First-principles data

At the r2SCAN+rVV10//rev-vdW-DF2 level, Co–CH3NC(CH3)NCH2 bond cleavage, Co(CH3NC(CH3)NCH2)* → Co* + CH3NC(CH3)NCH2*, on Co/Si-terminated CoSi2 (110) (remark: the same calculation in rev-vdW-DF2 missed its lab check; an earlier saddle may be higher) shows a forward activation barrier from the adsorbed reactant of 0.27 eV.

According to optB88-vdW//rev-vdW-DF2, the reaction Ti(HN(CH3)2)(N(CH3)2)Cp(NH)* → Ti(N(CH3)2)Cp(NH)* + HN(CH3)2* on N/Ti-terminated TiN(100) (remark: the same calculation in rev-vdW-DF2 missed its lab check) has a forward activation barrier from the adsorbed reactant of 0.28 eV.

According to RPBE//rev-vdW-DF2, the reaction Ir(MeCp)(cod)* → Ir(MeCp)* + cod* on Ir(111) precovered with 5.6 NH per nm² (1.61 nm² cell, cod: 1,5-cyclooctadiene) (remark: the layer has a lower arrangement that the search missed; the search may have missed a lower arrangement of the layer; the path may rise further; only an estimate, as no saddle converged; the reactant is unbound in this method, so this means little) has a forward activation barrier from the adsorbed reactant of 2.53 eV.

According to RPBE//rev-vdW-DF2, Cl transfer to the surface (SiH2Cl2* → SiH2Cl* + Cl*) on the Si-terminated (112) slab of tetragonal WSi2 with a preadsorbed Br layer of 6.4 atoms nm⁻² (in-plane cell area 1.24 nm²) (remark: the surface itself rearranges; an adsorbed state may be short-lived; the layer has a lower arrangement that the search missed; the reactant is unbound in this method, so this means little) has a forward activation barrier from the adsorbed reactant of 2.87 eV.

At the r2SCAN+rVV10//rev-vdW-DF2 level, the elementary step Mo((CH3)3CN)2(N(CH3)2)2(ads) → Mo((CH3)3CN)2(N(CH3)2)(ads) + N(CH3)2(ads) on CO-precovered Mo(321) (5.4 CO nm⁻²) (in-plane cell area 1.67 nm²) (remark: the same calculation in rev-vdW-DF2 missed its lab check on clean surfaces' barriers; the barrier may be far too high, as the path may not begin at the reactant's lowest pose) shows a forward activation barrier from the adsorbed reactant of 0.61 eV, an E_TS relative to the gas-phase reactant of -3.16 eV and a transition-state destabilisation relative to the clean surface, both energies referenced to the gas (positive = less stable) of 2.02 eV.

At the optB88-vdW//rev-vdW-DF2 level, the reaction Al(N(CH3)2)3* → Al(N(CH3)2)2* + N(CH3)2* on Al-terminated RuAl(100) precovered with 1.9 tmm per nm² (1.61 nm² cell, tmm: trimethylenemethane) (remark: the same calculation in rev-vdW-DF2 missed its lab check on clean surfaces' barriers) shows a forward activation barrier from the adsorbed reactant of 0.69 eV, an E_TS relative to the gas-phase reactant of -1.76 eV and a transition-state destabilisation relative to the clean surface, both energies referenced to the gas (positive = less stable) of 0.51 eV.

At the rev-vdW-DF2 level, the reaction HF* → F* + H* on Si-terminated IrSi(011) (axes b < a < c) precovered with 10.2 F per nm² (in-plane cell area 1.57 nm²) (remark: this method missed its lab check on clean surfaces' barriers; the surface itself rearranges; the layer rearranges into a lower form than its reference; an adsorbed state may be short-lived; the layer has a lower arrangement that the search missed; counts from the reactant's rearranged layer; the search may have missed a lower arrangement of the layer; may include a further rebuilding of the surface) shows a forward activation barrier from the adsorbed reactant of 0.79 eV.

At the optB88-vdW//rev-vdW-DF2 level, the dissociation of adsorbed TiBr4 into adsorbed TiBr3 and Br on the Si-terminated C54-TiSi2(111) surface precovered with 8.8 CH3/nm² (in-plane cell area 1.36 nm²) (remark: the same calculation in rev-vdW-DF2 missed its lab check on clean surfaces' barriers; the surface itself rearranges; the layer rearranges into a higher form than its reference, and a lower one may exist; may include a further rebuilding of the surface) shows a forward activation barrier from the adsorbed reactant of 1.56 eV and an E_TS relative to the gas-phase reactant of 0.88 eV.

At the r2SCAN+rVV10//rev-vdW-DF2 level, the reaction Rh(C2H4)2(Cp)* → Rh(C2H4)2* + (Cp)* on Rh(211) precovered with 7.9 O per nm² (in-plane cell area 1.78 nm²) (remark: the same calculation in rev-vdW-DF2 missed its lab check on clean surfaces' barriers; the layer rearranges into a higher form than its reference, and a lower one may exist; an adsorbate's ring lies on the surface, and has nearly left its metal; an adsorbed state may be short-lived; only an estimate, as no saddle converged; the slab's lower magnetic state isn't used; the top lies below the separated reactants or products) shows a forward activation barrier from the adsorbed reactant of -0.32 eV.

At the r2SCAN+rVV10//rev-vdW-DF2 level, the reaction Pt(CO)2* → Pt(CO)* + CO* on Pt(111) (remark: the same calculation in rev-vdW-DF2 missed its lab check) shows a forward activation barrier from the adsorbed reactant of 0.15 eV.

At the optB88-vdW//rev-vdW-DF2 level, the reaction Al(CH3)I* → Al(CH3)* + I* on Al/Cu-terminated θ-CuAl2(101) (remark: the same calculation in rev-vdW-DF2 missed its lab check) shows a forward activation barrier from the adsorbed reactant of 0.23 eV.

According to r2SCAN+rVV10//rev-vdW-DF2, Hf(NH3)Cl* → Hf(NH3)* + Cl* on Hf/N-terminated HfN(100) (remark: the same calculation in rev-vdW-DF2 missed its lab check) has a forward activation barrier from the adsorbed reactant of 0.64 eV.